With LDA, we obtain for TaPt3 (Pm-3m, no. 221) a formation energy per atom of -0.56 eV atom⁻¹.